DFT results

[DFT-HSE06] an O vacancy with added N near the interface of amorphous HfO2 on amorphous InGaZn4O7, 6.7 Å into the amorphous InGaZn4O7 from interface 1 (remark: one site in one model; a metastable level; the glass itself may hold the carrier; includes a wider rearrangement of the stack; this method missed its lab check): +1/0 trap level above the valence band edge of amorphous InGaZn₄O₇ = 1.84 eV